Computed values

MgCuAl2, (001) film, about 14 Å thick, with Ti for the outermost Al | GGA-PBE | E_vac − E_F 2.99 eV